Task: estimate the r2SCAN result for IrSr3Ge3 (space group Cmcm).
Answer: mean Bader basin volume (Sr) 20.0 Å³, mean Bader basin volume (Ir) 30.8 Å³ and mean Bader basin volume (Ge) 27.7 Å³

Q: What does r2SCAN give for Ir8Ca4As7 (space group P2_1/m)?
A: The mean Bader basin volume (Ca) is 13.2 Å³, the mean Bader basin volume (Ir) is 21.7 Å³ and the mean Bader basin volume (As) is 18.2 Å³.

Q: What does r2SCAN give for VTi2C2 (space group Cmcm)?
A: The mean Bader basin volume (Ti) is 9.6 Å³, the mean Bader basin volume (V) is 9.2 Å³ and the mean Bader basin volume (C) is 12.6 Å³.

Task: estimate the r2SCAN result for Ca6Ge2ON (space group Fm-3m).
Answer: mean Bader basin volume (Ca) 14.3 Å³, mean Bader basin volume (Ge) 46.9 Å³, mean Bader basin volume (O) 15.9 Å³ and mean Bader basin volume (N) 18.2 Å³

Q: What does r2SCAN+rVV10 give for TiTeSe (space group P3m1)?
A: The mean Bader basin volume (Ti) is 10.2 Å³, the mean Bader basin volume (Te) is 34.4 Å³ and the mean Bader basin volume (Se) is 29.7 Å³.

Task: estimate the r2SCAN result for Rb2AgPbF6 (space group Fm-3m).
Answer: mean Bader basin volume (Rb) 27.6 Å³, mean Bader basin volume (Ag) 16.2 Å³, mean Bader basin volume (Pb) 18.1 Å³ and mean Bader basin volume (F) 16.6 Å³

Task: estimate the r2SCAN+U+rVV10 result for CoNaCsI4 (space group P2_1/m).
Answer: mean Bader basin volume (Cs) 40.6 Å³, mean Bader basin volume (Na) 11.2 Å³, mean Bader basin volume (Co) 14.9 Å³ and mean Bader basin volume (I) 53.2 Å³

Q: What does r2SCAN+U give for Sn2NpLiBr8 (space group P2/m)?
A: The mean Bader basin volume (Li) is 4.3 Å³, the mean Bader basin volume (Np) is 22.6 Å³, the mean Bader basin volume (Sn) is 24.1 Å³ and the mean Bader basin volume (Br) is 41.0 Å³.

Q: What does r2SCAN+rVV10 give for Bi2MoO10Te2 (space group C2/c)?
A: The mean Bader basin volume (Bi) is 17.6 Å³, the mean Bader basin volume (Mo) is 8.9 Å³, the mean Bader basin volume (Te) is 17.1 Å³ and the mean Bader basin volume (O) is 13.6 Å³.

Q: What does r2SCAN+rVV10 give for Cs2Ti2S9 (space group R3)?
A: The mean Bader basin volume (Cs) is 37.8 Å³, the mean Bader basin volume (Ti) is 8.9 Å³ and the mean Bader basin volume (S) is 27.9 Å³.

Task: estimate the r2SCAN+rVV10 result for Ba2ScCl7 (space group P21/c).
Answer: mean Bader basin volume (Ba) 26.7 Å³, mean Bader basin volume (Sc) 9.5 Å³ and mean Bader basin volume (Cl) 30.3 Å³

Task: estimate the r2SCAN result for ZrMn2GeC (space group Cmcm).
Answer: mean Bader basin volume (Zr) 13.5 Å³, mean Bader basin volume (Mn) 11.9 Å³, mean Bader basin volume (Ge) 18.4 Å³ and mean Bader basin volume (C) 13.3 Å³

Q: What does r2SCAN give for Cd2BiNaF8 (space group I4/mmm)?
A: The mean Bader basin volume (Na) is 8.0 Å³, the mean Bader basin volume (Bi) is 16.2 Å³, the mean Bader basin volume (Cd) is 13.9 Å³ and the mean Bader basin volume (F) is 13.8 Å³.

Q: What does r2SCAN+rVV10 give for GaInHgCl4 (space group C2/m)?
A: The mean Bader basin volume (Hg) is 42.3 Å³, the mean Bader basin volume (In) is 27.8 Å³, the mean Bader basin volume (Ga) is 10.9 Å³ and the mean Bader basin volume (Cl) is 33.6 Å³.

Task: estimate the r2SCAN result for Ca2BaSi6 (space group Immm).
Answer: mean Bader basin volume (Ba) 30.3 Å³, mean Bader basin volume (Ca) 13.4 Å³ and mean Bader basin volume (Si) 25.6 Å³

Q: What does r2SCAN give for Ti6Bi7BaO24 (space group P1)?
A: The mean Bader basin volume (Ba) is 20.6 Å³, the mean Bader basin volume (Bi) is 17.8 Å³, the mean Bader basin volume (Ti) is 7.2 Å³ and the mean Bader basin volume (O) is 12.9 Å³.